PBEsol run on Nb4SnC3 (P6_3/mmc) finished: density = 8.26 g/cm³, energy above competing phases = 13 meV/atom, states at Fermi level = 0.42 per eV per atom